Calculated properties

HSE06 run on baddeleyite-type HfO2, indium substitutional on hafnium next to a niobium substitutional on hafnium, total magnetic moment 0 μB for q = 0 and 1 μB for q = -1 finished: mass-weighted structural difference ΔQ = (Σ m_i ΔR_i²)^½ between charge states 0 and -1 = 1.33 amu^½ Å, largest atomic displacement between the 0 and -1 charge states = 0.10 Å
HSE06 run on 4H-SiC, carbon antisite on the silicon site next to a vanadium substitutional on silicon, 4H polytype, charge -1, spin 1, on the quasi-cubic site of Si and the quasi-cubic site of Si, about C1 symmetry, nucleus: C with 4 C at 1.61 to 1.68 Å, part of the defect, 3.06 Å from the atom with the most spin finished: ¹³C hyperfine A-tensor eigenvalue closest to zero = 13.0 MHz, intermediate-magnitude principal value of the ¹³C hyperfine tensor = 13.2 MHz, largest-magnitude principal component of the carbon-13 HFC tensor = 16.3 MHz, core-polarization contribution to the ¹³C isotropic hyperfine coupling constant = -0.57 MHz
transition-state theory with Eckart tunneling on CCSD(T)//ωB97X-D3(BJ) run on exchange reaction ScBr3(g) + SiH2I2(g) → ScBr2I(g) + SiH2BrI(g) (remark: not checked against measurements; its basis overbinds saddles with such heavy atoms, so the barrier is probably too low) finished: log10 k at 100 °C (high-pressure limit, k in cm³ molecule⁻¹ s⁻¹) = -16.8, log10 k at 200 °C (high-pressure limit, k in cm³ molecule⁻¹ s⁻¹) = -16.5, log10 k at 300 °C (high-pressure limit, k in cm³ molecule⁻¹ s⁻¹) = -16.3, log10 k at 400 °C (high-pressure limit, k in cm³ molecule⁻¹ s⁻¹) = -16.1
r²SCAN + a Boltzmann size-effect model run on CaAg2 [Imma], (001) top surface, current in that plane and perpendicular to [100], single crystal with fully diffuse surfaces (remark: not checked against measurements; its bulk resistivity comes from a calculation that missed its lab check) finished: 295 K resistivity of a 5 nm-thick film = 24.0 μΩ·cm, 295 K resistivity of a 10 nm-thick film = 17.7 μΩ·cm, 295 K resistivity of a 20 nm-thick film = 14.0 μΩ·cm
rev-vdW-DF2 run on hydroxylated (101) face of α-cristobalite SiO2 with 4.9 OH nm⁻² present as single silanols, band of the C-H stretch of CH bonded to two C and Ru (5 modes per cell) at the reacting site before the step O-Ru(C5H5)* + HCOOH → O-Ru(O2CH)* + CpH (earlier: RuCp2 binds at O-H and loses Cp as CpH), computational cell 1.6 nm² in area (remark: such values missed their lab check in r2SCAN+rVV10) finished: mean harmonic wavenumber weighted by IR intensity = 3124 cm^-1
r²SCAN+rVV10 run on hydrogenated amorphous silicon (a-Si:H) containing 10% hydrogen (H12Si108 supercell), reaction Si-H + CH3OH → Si-OCH3 + H2 of one molecule with one Si-H bond, one 1.49 Å bond taken as representative, with the attacked Si bonded to 1 H and 3 Si and the leaving H bonded to 1 Si (remark: a learned potential made the glass) finished: calculated zone-centre energy gap of the cell prior to the molecule's arrival = 1.25 eV, calculated Γ-point band gap of the supercell in the pre-reaction complex = 1.26 eV, calculated zone-centre energy gap of the cell at the reaction's saddle point = 1.14 eV, calculated E_g(Γ) of the product cell = 1.25 eV
rev-vdW-DF2 run on SiH2Cl adsorbed on silicon-terminated NbSi2(10-12) after deposition of 13.7 at./nm² of silicon, slab area 1.53 × 10⁻¹⁴ cm² per cell (remark: this method missed its lab check on clean surfaces; the surface itself rearranges; the layer has a lower arrangement that the search missed) finished: ΔE_f (vs. SiH4(g), HCl(g), H2(g)) = -1.56 eV, ΔΔE_ads vs. clean surface (positive = weaker binding) = 0.23 eV
RPBE//rev-vdW-DF2 run on C2H5* dissociation into CH3CH* and H* on Al-terminated Al3Ti(110) with 10.7 preadsorbed C atoms per nm², slab area 1.4 × 10⁻¹⁴ cm² per cell (remark: the layer has a lower arrangement that the search missed; the barrier may be too high, as the path starts above the reactants' lowest state; the surface itself rearranges; counts from the reactant's rearranged layer; the top may be too high, as its layer is in a higher form than the reactant's; may include a further rebuilding of the surface) finished: TS energy shift, covered minus clean surface, gas-referenced = -0.23 eV
ωB97M-V//r²SCAN+rVV10 run on MnCl2(10-14), reaction Mn* + Cl* + HI(g) → MnI* + HCl(g) at a top Mn atom (originally bonded to 5 Cl), periodic surface cell, 1.58 nm² in area (remark: not checked against measurements) finished: reaction energy of the ligand's uptake = -0.10 eV
RPBE//rev-vdW-DF2 run on the reaction Mo((CH3)3CN)2(N(CH3)2)2* → Mo(CH3C(CH2)(CH3)N)((CH3)3CN)(N(CH3)2)2* + H* on Si-terminated tetragonal MoSi2(112) precovered with 4.8 Cl per nm², 1.65 nm² cell (remark: the surface itself rearranges; the layer rearranges into a higher form than its reference, and a lower one may exist; it binds differently on the clean surface) finished: TS energy shift, covered minus clean surface, gas-referenced = 3.41 eV
RPBE//rev-vdW-DF2 run on the reaction Ir(cod)Cp(g) + 67/4 O2(g) → Ir(s) + 12 CO2(g) + CO(g) + 17/2 H2O(g), cod: 1,5-cyclooctadiene (remark: this method missed its lab check, putting depositions too far uphill) finished: E_elec(products) − E_elec(reactants) = -68.32 eV, reaction Gibbs energy at 200 °C with all gaseous species at partial pressures of 1 bar = -70.54 eV, reaction Gibbs energy at 300 °C with all gaseous species at partial pressures of 1 bar = -71.07 eV, reaction Gibbs energy at 400 °C with all gaseous species at partial pressures of 1 bar = -71.62 eV
DD-RSH-CAM run on stibnite Sb2S3, beryllium substitutional on antimony, 4c site, 6-fold coordinated by sulfur, average site–S distance 2.84 Å finished: shortest Be–S separation, defect charge +1 = 2.08 Å, Be dopant offset from the lattice site at q = +1 = 0.71 Å, shortest Be–S separation, defect charge -1 = 2.02 Å, Be dopant offset from the lattice site at q = -1 = 1.09 Å
PBEsol on rescaled r²SCAN geometries run on TaN [No. 187], chlorine interstitial defect, Cl pushes one N aside and takes its lattice position, Cl2 atmosphere at 1 bar, barring compound formation (remark: not checked against measurements; the small cell strains the interstitial, raising its energy) finished: log₁₀ solubility of Cl (Cl/host atomic ratio) at 100 °C = -125.4, log₁₀ solubility of Cl (Cl/host atomic ratio) at 400 °C = -71.6, log₁₀ solubility of Cl (Cl/host atomic ratio) at 800 °C = -46.6
LAK on r²SCAN geometries run on amorphous oxide of Ga and Zn in the atomic ratio 1:1, O atom (bonded to 2 Ga and 1 Zn; 3.62 Å from the defect) at an O vacancy holding two H (charge +2; as one H on metal and a hydroxyl; the missing O was bonded to 2 Ga and 1 Zn; nearest metals Zn at 1.7 Å, Ga at 1.8 Å, Ga at 3.0 Å, Ga at 3.1 Å and Ga at 3.6 Å) (remark: such values missed their lab check; a learned potential made the glass; includes a lasting rearrangement of the glass) finished: nuclear quadrupole coupling constant C_Q of ¹⁷O = 5.81 MHz
rev-vdW-DF2 run on reaction Ru(chd)(CO)3* + O* → Ru(chd)(CO)2* + CO2* on Ru(10-15), chd: 1,3-cyclohexadiene (remark: this method missed its lab check; the barrier may be far too high, as the path may not begin at the reactant's lowest pose; only an estimate, as no saddle converged) finished: reaction barrier referenced to the separately adsorbed reactants = 1.37 eV
RPBE//rev-vdW-DF2 run on F* adlayer on Al/Cu-terminated θ-CuAl2(101), slab area 1.41 × 10⁻¹⁴ cm² per cell (remark: not checked against measurements; the surface itself rearranges) finished: average formation energy per adsorbate at a coverage of 6.4 nm⁻², relative to gas-phase F2 = -3.96 eV